DFT results

With PBEsol, we obtain for the point defect I_{Te} in cubic TeV₃ (Pm3̄n) (substituted fraction x = 1/8) a substitution energy of 1.8 eV.